Crystal & Symmetry & System & Functional & Result \\
\hline
As5 Ni1 Os3 Sb3 & Pm & biaxial ε∥ = -1%, (001) plane & DFT (PBE) & longest distance from As to its first shell of neighbours 2.668 Å; strain normal to the (001) plane 0.476 % \\
As2 Ga1 In2 P1 & Imm2 & biaxial ε∥ = +1.5%, (100) plane & DFT (PBE) & longest distance from As to its first shell of neighbours 2.672 Å; strain normal to the (100) plane -0.854 % \\
Al1 As1 In1 Sb1 & Pmm2 & - & DFT (PBE) & longest distance from As to its first shell of neighbours 2.684 Å \\
NaLiSn4As4 & P2/m & +0.8% biaxial strain in the (001) plane & DFT (r2SCAN) & longest distance from As to its first shell of neighbours 3.029 Å; strain normal to the (001) plane -0.588 % \\
As1 Fe1 Os1 Sb3 & Pm & -3% uniaxial strain parallel to [010] & DFT (PBEsol) & longest distance from As to its first shell of neighbours 2.789 Å; mean transverse strain 0.541 % \\
As1 Fe2 La1 N1 & Cmcm & biaxial ε∥ = +2%, (100) plane & DFT (PBEsol) & longest distance from As to its first shell of neighbours 2.455 Å; strain normal to the (100) plane -1.753 % \\
Al1 As1 In1 P1 & Pmm2 & -2% uniaxial strain parallel to [100] & DFT (PBE) & longest distance from As to its first shell of neighbours 2.624 Å; mean transverse strain 0.510 % \\
As1 Mg3 P1 & Pmm2 & biaxial ε∥ = +1.5%, (010) plane & DFT (PBEsol) & longest distance from As to its first shell of neighbours 2.711 Å; strain normal to the (010) plane -0.789 % \\
Al1 As5 Ga7 P3 & Cm & -1.5% uniaxial strain parallel to [001] & DFT (PBE) & longest distance from As to its first shell of neighbours 2.488 Å; mean transverse strain 0.335 % \\
In2Ga2AlAs5 & Imm2 & +3.6% biaxial strain in the (001) plane & DFT (PBEsol) & longest distance from As to its first shell of neighbours 2.637 Å; strain normal to the (001) plane -3.792 % \\
As1 Ga1 In2 Y2 & Amm2 & at 1 GPa & DFT (PBE) & longest distance from As to its first shell of neighbours 3.246 Å; change in volume -1.553 % \\
As2 Zr1 & Pnma & biaxial ε∥ = +3%, (100) plane & DFT (PBE) & longest distance from As to its first shell of neighbours 3.100 Å; strain normal to the (100) plane -2.049 % \\